Calculated properties

crystal & system & theory & remark & result \\
\hline
bare TiN(100) surface & reaction MoCl5 → MoCl4* + Cl* at a full inhibitor layer of octylphosphonic acid (bound by OctPO3H2 → PC8H18O3* + ½ H2; 5.0 per nm²), less one molecule per cell,, 10 Pa gas pressure, 1.78 nm² cell & transition-state theory on r²SCAN+rVV10 & not checked against measurements; a product has no bond to the surface, and might desorb; an unconfirmed saddle; each molecule is taken to wait as the bound ion; with estimated vibrations & log10 of the reverse rate constant in s⁻¹ (400 °C) 6.4 \\
bare (100) face of copper & reaction HfCp(NMe2)3 → Hf(NMe2)3* + C5H5* (HfCp(NMe2)3 = (cyclopentadienyl)tris(dimethylamido)hafnium), 10 Pa gas pressure, 1.01 nm² cell & transition-state theory on rev-vdW-DF2//r²SCAN+rVV10 & this method missed its lab check on sticking probabilities; a higher saddle may lie on the way; with estimated vibrations & log10 of the reverse rate constant in s⁻¹ (250 °C) 0.3 \\
wurtzite ZnO(0001) surface hydroxylated with 5.6 OH/nm² at bridging sites & reaction [C4H9S]* + MoO2Cl2 → Cl* + [C4H9S]MoO2Cl at a full inhibitor layer of butanethiol (bound by BuSH + OH* → C4H9S* + H2O; 5.5 per nm²), less one molecule per cell,, 10 Pa gas pressure, 1.44 nm² cell & transition-state theory on r²SCAN+rVV10 & not checked against measurements; from a constrained structure, not a true saddle; in the adsorbed product the ligand only bridges to the surface; other bonds change too; the polar slab has an unscreened field; the top may be a constrained point on the way into the layer; with estimated vibrations & log10 of the reverse rate constant in s⁻¹ (400 °C) 5.5 \\
bare (110) face of tungsten & reaction Mo(cht)(CO)3 → Mo(cht)(CO)2* + CO* (Mo(cht)(CO)3 = tricarbonyl(cycloheptatriene)molybdenum) at a full inhibitor layer of butanal (bound by butanal → C4H7O* + ½ H2; 4.0 per nm²), less one molecule per cell,, 10 Pa gas pressure, 1.48 nm² cell & transition-state theory on optB88-vdW//r²SCAN+rVV10 & not checked against measurements; a higher saddle may lie on the way; a spectator ligand has slipped on or left its metal; from a constrained structure, not a true saddle; the inhibitors move aside, over an unknown barrier; with estimated vibrations & log10 of the reverse rate constant in s⁻¹ (250 °C) 7.6 \\
bare WC(0001), ending in W & reaction C4H12NSi* → CH3* + C3H9NSi* at a full inhibitor layer of (dimethylamino)trimethylsilane (bound by SiMe3(NMe2) → SiC4H12N* + CH3*; 1.1 per nm²), 0.88 nm² cell & transition-state theory on r²SCAN+rVV10 & this method missed its lab check on layers' densities and losses; the products may lie far above their lowest places; with estimated vibrations & log10 of the reverse rate constant in s⁻¹ (250 °C) 4.0 \\
bare (0001) face of ruthenium & reaction Hf(MeCp)2Me(OMe) → C14H19HfO* + H* (by C-H scission; Hf(MeCp)2Me(OMe) = methoxo(methyl)bis(methylcyclopentadienyl)hafnium), 10 Pa gas pressure, 1.01 nm² cell & transition-state theory on rev-vdW-DF2//r²SCAN+rVV10 & this method missed its lab check on sticking probabilities; crowded by its periodic images; other bonds change too & log10 of the reverse rate constant in s⁻¹ (250 °C) 5.0; log10 of the reaction probability per collision (250 °C) 0.0 \\
amorphous Si3N4 with 4.3 NH2 and 4.3 NH per nm², carrying the product of N-H* + CoCp2 → N-Co(C5H5)* + CpH & reaction Co(C5H5)* + H2 → CoH(C5H5)* + H* (with that H on an atom that held the fragment), 10 Pa gas pressure, 1.16 nm² cell & transition-state theory on r²SCAN+rVV10 & not checked against measurements; its edge-sharing tetrahedra may be unusually reactive; one patch of a glass that a learned potential made; the precursor's own reaction is doubtful; the reference surface relaxed to a lower form; the slab has a lower form & log10 of the reverse rate constant in s⁻¹ (250 °C) 4.7 \\
non-crystalline HfO$_{2}$ with 6.7 surface OH groups per square nanometer & reaction O-H* + HfCp(NMe2)3 → O-Hf(C5H5)(NMe2)2* + HNMe2 (HfCp(NMe2)3 = (cyclopentadienyl)tris(dimethylamido)hafnium) at a full inhibitor layer of 1,3-dimethylimidazol-2-ylidene (bound by IMe + H* → C5H9N2*; 0.8 per nm²), 10 Pa gas pressure, 1.19 nm² cell & transition-state theory on rev-vdW-DF2//r²SCAN+rVV10 & not checked against measurements; from a constrained structure, not a true saddle; one patch of a glass that a learned potential made; the rate leaves out the wait in a deeper state, so may be far too fast; the top may be a constrained point on the way into the layer; with estimated vibrations & log10 of the reverse rate constant in s⁻¹ (250 °C) 2.2; log10 of the reaction probability per collision (250 °C) -4.2 \\
bare (0001) face of cobalt & reaction C2H5O* + H2 → EtOH + H* at a full inhibitor layer of ethanol (bound by EtOH → C2H5O* + ½ H2; 5.4 per nm²), 10 Pa gas pressure, 1.47 nm² cell & transition-state theory on optB88-vdW//r²SCAN+rVV10 & r2SCAN+rVV10 missed its lab check on layers' densities and losses & log10 of the reverse rate constant in s⁻¹ (250 °C) 5.5; Arrhenius activation energy of desorption of the gaseous product (250 °C) 0.50 eV; log10 of the rate constant of desorption of the gaseous product in s⁻¹ (250 °C) 11.8; log10 of the reaction probability per collision (250 °C) -8.3 \\
θ-TaN(0001), with a full layer of NH in the places of the next N & reaction N-H* + MoF6 → N-MoF5* + HF, 0.89 nm² cell, gas at 10 Pa & transition-state theory on r²SCAN+rVV10 & this method missed its lab check on sticking probabilities; its electronic state is in doubt & log10 of the reverse rate constant in s⁻¹ (250 °C) 1.8; log10 of the reaction probability per collision (250 °C) -2.4 \\
Mo native oxide, modeled as a-MoO$_{3}$ with 4.1 OH/nm² & reaction Ru(EtCp)(dmpd) → RuC14H20* (in which its Ru-C bond parts; Ru(EtCp)(dmpd) = (2,4-dimethylpentadienyl)(ethylcyclopentadienyl)ruthenium), 10 Pa gas pressure, 1.46 nm² cell & transition-state theory on r²SCAN+rVV10 & this method missed its lab check on sticking probabilities; a spin crossing wasn't calculated; an approximate top, which may be no true saddle; its electronic state is in doubt; one patch of a glass that a learned potential made; the path was followed in a higher electronic state; with estimated vibrations & log10 of the reverse rate constant in s⁻¹ (250 °C) 4.8 \\
amorphous WO$_{3}$ slab with a surface OH density of 4.1 per nm², modeling the native oxide on tungsten & reaction O-H* + Mo(NMe2)4 → O-Mo(NMe2)3* + HNMe2 (Mo(NMe2)4 = tetrakis(dimethylamido)molybdenum), 10 Pa gas pressure, 1.46 nm² cell & transition-state theory on rev-vdW-DF2//r²SCAN+rVV10 & this method missed its lab check on sticking probabilities; a lower path may exist; one patch of a glass that a learned potential made & log10 of the reverse rate constant in s⁻¹ (250 °C) 7.6; log10 of the reaction probability per collision (250 °C) 0.0 \\
bare (110) face of molybdenum & reaction C3H9Si* → CH3* + C2H6Si* at a full inhibitor layer of chlorotrimethylsilane (bound by SiMe3Cl → SiC3H9* + Cl*; 2.0 per nm²), 1.54 nm² supercell & transition-state theory on optB88-vdW//r²SCAN+rVV10 & r2SCAN+rVV10 missed its lab check on layers' densities and losses; the products may lie far above their lowest places; with estimated vibrations & log10 of the reverse rate constant in s⁻¹ (250 °C) 9.7 \\
hydroxylated monoclinic ZrO$_{2}$($\bar{1}$11) with 4.5 bridging OH nm⁻² & reaction O-H* + MoCl5 → O-MoCl4* + HCl at a full inhibitor layer of trimethoxy(propyl)silane (bound by Si(nPr)(OMe)3 + H* → SiC5H13O2* + CH4O; 2.3 per nm²), less one molecule per cell,, 10 Pa gas pressure, 1.33 nm² cell & transition-state theory on optB88-vdW//r²SCAN+rVV10 & not checked against measurements; other bonds change too; with estimated vibrations & log10 of the reverse rate constant in s⁻¹ (400 °C) 11.1; log10 of the reaction probability per collision (400 °C) 0.0 \\
(0001) surface of wurtzite CoO bearing 5.7 bridging OH groups per square nanometre, representing cobalt native oxide & reaction C3H9OSi* + H2O → C3H10OSi + OH* at a full inhibitor layer of (dimethylamino)trimethylsilane (bound by SiMe3(NMe2) + H* → SiC3H9* + C2H7N; 2.8 per nm²), 10 Pa gas pressure, 1.40 nm² cell & transition-state theory on r²SCAN+rVV10 & this method missed its lab check on layers' densities and losses; a higher saddle may lie on the way; the saddle may be that of another motion; the top comes before the co-reactant splits & log10 of the reverse rate constant in s⁻¹ (250 °C) 8.1; log10 of the reaction probability per collision (250 °C) -6.9 \\
OH-covered Cu$_{2}$O(100) (5.6 bridging OH per nm²), a model for native Cu oxide & reaction O-H* + MoO2(acac)2 → O-MoO2(acac)* + Hacac (MoO2(acac)2 = bis(acetylacetonato)dioxomolybdenum), 10 Pa gas pressure, 1.43 nm² cell & transition-state theory on HSE06-D3(BJ)//r²SCAN+rVV10 & r2SCAN+rVV10 missed its lab check on sticking probabilities; a lower path may exist; a structure isn't fully relaxed; crowded by its periodic images; the saddle covers only part of the step & log10 of the reverse rate constant in s⁻¹ (250 °C) 12.8 \\